Simulation summary

With LC-ωPBE-D3(BJ)/SMD//B3LYP-D4, we obtain for W–O bond cleavage in WO$_2$(OH)-OWO$_2$OH (WO$_3$ cluster model) by two HF molecules in aqueous solution (3 additional explicit water molecules, 1 M preassociated etchant, incoming ligand binds to the metal first) (remark: this method missed its lab check; in ωB97M-V/SMD it lies below a neighboring minimum, so is no barrier from that side; includes the metal's uptake of water; the metal may hold too few waters; forms with a further bridge, which can be much lower, were left out) a ΔG‡(TS1) vs. separated reactants (W–F formation, 25 °C) of 11.1 kJ/mol.

Calculations on the gas-phase dissociation Si(vinyl)F2⁺ → Si(vinyl)F + F⁺ with ωB97M-V//ωB97X-D3(BJ) (remark: not checked against measurements) yield a dissociation energy (T = 0 K) of 14.98 eV.